First-principles data

O6PbRuSr2 (I4/m, No. 87), on the lattice of Sr2RuSnO6 | PBEsol | Fermi-level density of states: 0.316 states/eV per atom | spin polarization P close to the Fermi level: -90.35 % | max. atomic spin moment m_s: 1.454 Bohr magnetons
AlB5Sb6 (Amm2, No. 38) | LDA (remark: doubtful: it includes the strain energy of another functional's geometry) | formation energy: 0.91 eV per atom
hexagonal zinc monosulfide, -2% biaxial strain in the (0001) plane | r2SCAN | computed bandgap: 2.60 eV [measured: unstrained ZnS (2H, P63mc): band gap 3.91 eV (2 K, gap at Gamma)]
TiAl (P-6m2), -2% biaxial strain in the (0001) plane | PBEsol | a-axis lattice constant: 2.788 Å | cell parameter along the c axis: 4.671 Å | density ρ: 3.954 g/cc | ⟨d_NN⟩: 2.788 Å | shortest Al nearest-neighbour distance: 2.788 Å | maximum distance from Al to its first-shell neighbors: 2.836 Å [measured: unstrained TiAl (P4/mmm): density 3833 kg/m³, or 3.833 g/cm³ (alloy with 0.5% Cr)]
HfO6Pb2Ti (R3m, No. 160) | PW91 | computed bandgap: 2.44 eV
MgCd2ZnTe4 (Cm), +1% uniaxial strain along [001] | PBE | maximum distance from Zn to its first-shell neighbors: 2.735 Å | average Poisson strain: -0.313 %
YTaO4 (yttrium orthotantalate) (P21, No. 4), +2.4% biaxial strain in the (001) plane | PBE (remark: doubtful) | direction-averaged hole mass m_h (harmonic mean): 2.132 m_0
RuNiSi4 (R-3m) | PET-OMat-S (machine-learned potential) | isotropic shear modulus μ (Hill approximation): 31.95 GPa | Young's modulus E in the Hill approximation: 89.51 GPa | C11: 185.3 GPa | C12: 132.1 GPa | C13: 123.9 GPa | C33: 226.4 GPa